Al4SiO8 (space group C2/m) | rigid-ion Morse (force field) | volume: 9 A^3/atom
Sr4PBiS (space group I4mm, No. 107), at 1 gigapascals | GGA-PBEsol | volume: 33 A^3/atom
In7AsSb6 (space group I-4m2) | GGA-PBEsol | volume: 34 A^3/atom
A15 Cr3Ru (space group Pm-3n) | HSE | bulk modulus B: 292 GPa